DFT results

clean TiN(100) vs. a-SiO2 with 4.1 OH/nm², initial uptake of MoOCl4 after the inhibitor butanal (100 Pa; a layer with a one-molecule gap in each cell wherever it stays), P_prec = 10 Pa by transition-state theory on optB88-vdW//r²SCAN+rVV10 (no better than guessing on published processes) (remark: r2SCAN+rVV10 missed its lab check on sticking probabilities; first steps on ideal surfaces, not a film's selectivity; one patch of a glass that a learned potential made; the slab has a lower form; this approach missed its lab check on selectivity; uptake on TiN(100) is rough) -> decades of uptake selectivity, TiN(100) over SiO2, at 250 °C 1.1, decades of uptake selectivity, TiN(100) over SiO2, at 400 °C 1.9